Calculated properties

Within HSE06, substitutional carbon on the oxygen site in monoclinic ZrO2 (P21/c) (O site, CN = 4 (Zr), d_avg = 2.21 Å, M = 1 μB (q = -1), 0 μB (q = -2)) (remark: one charge is never the lowest (negative U)) is found to have a generalised configuration coordinate offset ΔQ between the -1 and -2 charge states of 1.90 amu^½ Å and a maximum atomic displacement between charge states -1 and -2 of 0.11 Å.

The reaction N-SiH2(SiH3)* + NH3 → N-SiH2(NH2)* + SiH4 (co-reactant's ligand exchange; following N-H* + Si3H8 → N-SiH2(SiH3)* + SiH4; the grafted Si is bonded to one NH of the surface) on β-phase Si3N4(0001) at coverages of 6.0 NH2 nm⁻² and 6.0 NH nm⁻² (periodic cell with a 1.50 nm² cross section) was studied in HSE06-D3(BJ)//r2SCAN+rVV10, where its calculated initial band gap Eg of the thin slab with its surface states equals 4.37 eV, its slab HOMO energy vs. vacuum before reaction equals -5.21 eV, its E_LUMO − E_vac of the slab before reaction equals -0.85 eV, its calculated band gap of the thin slab at the transition state (surface states included) equals 3.35 eV, its calculated gap between the highest occupied and lowest unoccupied levels of the reacted thin slab (surface states included, any gaseous product removed) equals 4.33 eV and its vacuum-referenced highest occupied level of the reacted slab once any volatile product has desorbed equals -5.13 eV.

Within PBEsol ΔSCF on r2SCAN+rVV10 geometries, a Si atom (in H6NSi2; bonded to 3 H and N; one of 2 alike) of reacted trisilylamine (split into SiH3 (on Ge) and H6NSi2 (on Si)) on clean Si0.5Ge0.5(100)-p(2×2) with buckled dimers (surface coverage 0.82 nm⁻²) (remark: not checked against measurements; one random arrangement of the alloy; other products may be lower) is found to have a shift in Si 2p3/2 binding energy from that of Si bonded to 3 H and N in SiH3(NSi2H6) vapor of -1.53 eV.

the reaction Ir(hfac)(CO)2* → Ir(CO)2* + hfac* on Ir(111) precovered with 5.0 O per nm² (1.61 nm² cell, hfac: hexafluoroacetylacetonate) was studied in r2SCAN+rVV10//rev-vdW-DF2 (remark: the same calculation in rev-vdW-DF2 missed its lab check on clean surfaces' barriers; the barrier may be far too high, as the path may not begin at the reactant's lowest pose; DFT didn't follow the whole path), where its transition-state energy relative to the adsorbed reactant equals 1.19 eV and its transition-state level on the energy profile, with the gas-phase reactant as zero equals -1.88 eV.

CO adsorbed on Al/Co-terminated CoAl(110) precovered with 6.6 Al(CH3) per nm² (0.91 nm² cell) was studied in RPBE//rev-vdW-DF2 (remark: the same calculation in rev-vdW-DF2 missed its lab check on clean surfaces), where its adsorption energy ΔE_ads (exothermic negative) equals -0.99 eV and its change in adsorbate binding energy from the clean surface (positive = weakened, negative = strengthened) equals 0.91 eV.

Within HSE06 on r2SCAN+rVV10 geometries, Ba,Mo:HfO2, orthorhombic Pbcn, 6.25% Ba + 6.25% Mo on cation sites (fully relaxed, single Hf28Ba2Mo2O64 SQS) (remark: not checked against measurements) is found to have a ΔE_HOMO relative to the polar Pca2_1 phase, aligned at the anions of -0.24 eV and an anion-aligned conduction band edge, with the polar Pca21 phase's conduction band edge as zero of 0.22 eV.

NiAl(100) (Al termination) with an adlayer of N,N'-dimethylacetamidinate (1.49 nm² cell, Me-amd: N,N'-dimethylacetamidinate) was studied in rev-vdW-DF2, where its work function at a coverage of 0.7 per nm² equals 3.42 eV, its q_Bader per adsorbate (average, 0.7 nm⁻²) equals -0.99 e, its work function at a coverage of 1.3 per nm² equals 2.81 eV, its q_Bader per adsorbate (average, 1.3 nm⁻²) equals -1.01 e, its work function at a coverage of 2.0 per nm² equals 2.40 eV and its q_Bader per adsorbate (average, 2.0 nm⁻²) equals -1.02 e.

one Sc atom on free-standing monolayer 1T-HfSe2 with two Se vacancies, one in each face and as close as they can be (where it lands) was studied in r2SCAN+rVV10, where its QB(Sc) equals 1.06 e, its minimum Sc–Se distance equals 2.58 Å and its minimum Sc–Hf distance equals 3.04 Å.

Within HSE06-D3//r2SCAN+rVV10, SiHMe3 adsorbed on hydroxylated wurtzite ZnO(0001), with 5.6 bridging OH per nm² (coverage 0.92 per nm², intact) (remark: not checked against measurements; the slab has an unscreened polarization field; at best metastable, as a reacted form is lower in r2SCAN+rVV10) is found to have an adsorbate binding energy Eb (more negative = stronger binding) of -0.61 eV.

A complex of a substitutional sulfur dopant and hydrogen at an interstitial site in Si (charge-state-specific ground-state geometry) was studied in DD-r2SCAN, where its relaxation volume ΔV_rel of the 0 charge state equals 4.4 Å^3, its formation energy sensitivity to equibiaxial tensile strain in the (001) plane for the defect with charge 0, ∂E_form/∂ε equals -35 meV/%, its strain derivative of the defect formation energy for uniaxial stress along [110] (tensile strain positive), charge state 0, minimum over defect orientations equals -22 meV/% and its strain sensitivity of the defect formation energy under [110] uniaxial tensile stress, signed maximum over orientations (q = 0) equals -10 meV/%.

the gas-phase ion-pair formation e⁻ + Ni(CO)3(OH2) → Ni(CO)2(OH2)⁻ (as loosely held pieces) + CO⁺ + e⁻ was studied in CCSD(T)//ωB97X-D3(BJ) (remark: not checked against measurements; some of this molecule's thresholds have a large triples correction; spin-contaminated), where its thermochemical threshold at 0 K equals 15.00 eV.

Within HSE06, a vacant O site with NH introduced, near the interface of amorphous HfO2 on amorphous In2O3 (depth in a-HfO2 = 1.0 Å, relative to interface 1) (remark: one site in one model; a lower structure may be missing; the passivant doesn't stay bonded at the defect; the defect moves or rebonds away from this site; a nearby site is lower; a lower state of another sort isn't counted; includes a wider rearrangement of the stack; its depth differs with its charge; not checked against measurements) is found to have an E_pass (N2 and H2 molecular references, < 0 if exothermic) at EF = E_midgap of amorphous In2O3 of -1.33 eV and an energy change on passivating with NH3 and liberating H2 (negative if exothermic), EF at mid-gap of amorphous In2O3 of -0.22 eV.

Within r2SCAN+rVV10, the ligand transfer F* + Si(CH3)3(NMe2) → NMe2* + SiF(CH3)3, which hands NMe2 to a top Sc atom (originally bonded to 5 F) on ScF3(100) (5-fold-coordinated site) (lateral cell area of 1.62 nm²) is found to have a zero-point vibrational energy correction to the barrier from the adsorbed state of -0.03 eV, a zero-point correction to the apparent activation barrier, measured from the separated reactants of -0.02 eV and a zero-point energy correction to the pre-reaction adsorption energy of 0 eV.

the reaction SiH3CH3* → SiH2CH3* + H* on Si-terminated MnP-type RhSi(011) (axes b < a < c) precovered with 4.4 PF3 per nm² (simulation cell of 1.58 nm² in the surface plane) was studied in optB88-vdW//rev-vdW-DF2 (remark: the same calculation in rev-vdW-DF2 missed its lab check on clean surfaces' barriers; it binds differently on the clean surface), where its transition-state destabilization relative to the clean surface, both energies referenced to the gas (positive = less stable) equals 0.26 eV.

a PtSSe/PtSe2 van der Waals bilayer sliding from AbC AcB to AbC BaC stacking, upper PtSSe layer with Se facing PtSe2, S facing vacuum and Pt in between (bottom-up stacking notation, uppercase anions, strained into a commensurate 1×1 cell) was studied in HSE06-D3(BJ) on r2SCAN+rVV10 geometries (remark: not checked against measurements), where its Δ(V_vac,top − V_vac,bottom) equals -163.7 mV and its half the magnitude of the change in 2D out-of-plane polarization on switching equals 0.725 pC/m.

a single copper adatom at a close-packed step of V(110) was studied in RPBE (remark: the same calculation in r2SCAN+rVV10 missed its lab check on barriers; the program warned about an electronic state), where its diffusion barrier for hops on the terrace above the step equals 0.201 eV, its energy barrier for an adatom at the upper step edge to hop down to the lower terrace equals 0.659 eV and its step-descent barrier by exchange, from the upper step edge equals 0.469 eV.

Within LDA, wurtzite-type Al0.67Sc0.33N with yttrium substituted on 16.7% of the cation sites ((0001) film, -2% biaxial strain, one Al24Sc16Y8N48 SQS, lowest-barrier unconstrained switching path found, 48 f.u.) (remark: not checked against measurements) is found to have an activation barrier for ferroelectric switching of 53.3 meV per formula unit.

the transition state of the gas-phase ligand exchange RhCl3 + SiH3N(CH3)2 → Rh(N(CH3)2)Cl2 + SiH3Cl (along the triplet reaction coordinate) was studied in ωB97X-D3(BJ), where its r(Rh–Cl) for the bond being broken equals 2.52 Å, its Mayer bond order of the scissile rhodium–chlorine bond equals 0.51, its r(Si–N) for the bond being broken equals 2.34 Å, its Mayer bond order of the scissile silicon–nitrogen bond equals 0.29, its length of the developing rhodium–nitrogen bond equals 1.93 Å and its Mayer bond order between the bond-forming Rh and N atoms equals 0.86.

Within PW6B95-D3(BJ)//ωB97X-D3(BJ), the silyl-transfer reaction MoO2Br2 + Si2Cl6 → MoO2(SiCl3)Br + SiBrCl3 in the gas phase (remark: not checked against measurements) is found to have a ΔH‡ (298 K, singlet path, vs. separated reactants) of 201.6 kJ mol⁻¹.

The band of the C-H stretch of CH bonded to two C and Co (the higher in wavenumber of 2 such; 3 modes per cell) at the reacting site after the step CoCp(CO)2 → Co(C5H5)(CO)* + CO* on pristine Mo(110) slab (lateral cell size 1.1 nm²) was studied in PBEsol (remark: such values missed their lab check in r2SCAN+rVV10; the product may have lower forms), where its mean harmonic wavenumber weighted by IR intensity equals 3160 cm-1.

Vacancy-mediated molybdenum diffusion in Ta2AlC (P63/mmc) (substitutional on the Al site, paired with V_Al) was studied in optB86b-vdW on r2SCAN geometries (remark: not checked against measurements; activation energies built on it missed their lab check), where its migration barrier within the (001) plane equals 1.27 eV and its maximum saddle-point energy of the dopant-moving jumps, with the lowest dopant–vacancy pair as zero equals 1.27 eV.

Within HSE06 on r2SCAN geometries, an O atom (bonded to 4 Zn; 3.64 Å from the defect) at an O vacancy holding one H (charge -1; as H on metal; the missing O was bonded to 1 In, 1 Ga and 2 Zn; nearest metals Ga at 1.7 Å, Zn at 1.9 Å, Zn at 1.9 Å, In at 2.6 Å and Ga at 3.2 Å) in amorphous 4:2:3 indium-gallium-zinc oxide (remark: such values missed their lab check; a learned potential made the glass; metals trap two of the electrons, and in HSE06 such forms are almost never as stable as charge +1) is found to have an electric quadrupole coupling constant C_Q of the O-17 nucleus of -1.30 MHz.

The 48 In atoms in a-InGaO (In:Ga = 2:1) (no defects, quench #3) was studied in r2SCAN (remark: not checked against measurements; a learned potential made the glass), where its standard deviation of per-atom In 1s binding-energy shifts in the initial-state approximation equals 0.27 eV, its initial-state min(EB) − ⟨EB⟩ for In 1s equals -0.56 eV and its initial-state EB,max − ⟨EB⟩ for the In 1s level of these atoms equals 0.63 eV.

gaseous FeCpH(CO)2 (name: dicarbonyl(cyclopentadienyl)hydridoiron) was studied in G0W0@ωB97X-D3(BJ)//ωB97X-D3(BJ) (remark: not checked against measurements), where its ionisation energy of occupied level 13, counted from the highest, degenerate levels grouped equals 18.1 eV, its ionisation energy of occupied level 14, counted from the highest, degenerate levels grouped equals 18.4 eV, its ionisation energy of occupied level 15, counted from the highest, degenerate levels grouped equals 18.5 eV, its ionisation energy of occupied level 16, counted from the highest, degenerate levels grouped equals 18.8 eV, its ionisation energy of occupied level 17, counted from the highest, degenerate levels grouped equals 23.1 eV and its ionisation energy of occupied level 18, counted from the highest, degenerate levels grouped equals 27.6 eV.